* elemental silicon, substitutional In atom, charge 0, spin 1/2, about Cs symmetry, nucleus: Si with 4 Si at 2.35 to 2.36 Å, 6.14 Å from the atom with the most spin, mean of 2 alike: HSE06 (remark: the cell is far too small for this state; the isotropic part lacks core polarization) ²⁹Si isotropic hyperfine coupling constant -2.12 MHz, A$_{dip}$(²⁹Si) (A∥ = A$_{iso}$ + 2A_dip) -3.46 MHz
* 4H-carborundum, O atom occupying a C lattice site complexed with a P atom occupying a Si lattice site, 4H polytype, charge +2, spin 1/2, on the hexagonal site of C and the quasi-cubic site of Si, about Cs symmetry, nucleus: Si with 4 C at 1.86 to 1.91 Å, 2.9 Å from the atom with the most spin, mean of 2 alike: r2SCAN on HSE06 geometries (remark: the isotropic part lacks core polarization) ²⁹Si isotropic hyperfine coupling constant -41.4 MHz, A$_{dip}$(²⁹Si) (A∥ = A$_{iso}$ + 2A_dip) -4.20 MHz